Simulation summary

Formula & System & Method & Δμ_z per cell (TS − initial surface, z pointing out of the surface) [e Å] & net charge on the reacting Ge atom at the transition state from Hirshfeld population analysis [e] & net charge on the reacting Si atom at the transition state from Hirshfeld population analysis [e] & net charge on the reacting F atom at the transition state from Hirshfeld population analysis [e] & net charge on the reacting H atom at the transition state from Hirshfeld population analysis [e] & out-of-plane dipole change per cell with the reaction products still adsorbed (relative to the surface before reaction, positive outwards) [e Å] \\
\hline
F-terminated Si(100)-(2×1) (one F per dimer atom) & etch step (*Ge)(*Si)(*SiF)SiF + HF(g) → (*Si)(*SiF)SiF2 + *GeH (HF breaking the Si-Ge back bond; Ge in place of one of the site's Si neighbours), 1.18 nm² slab model & r2SCAN+rVV10 & 0.07 & -0.07 & 0.25 & -0.05 & 0.11 & -0.04 \\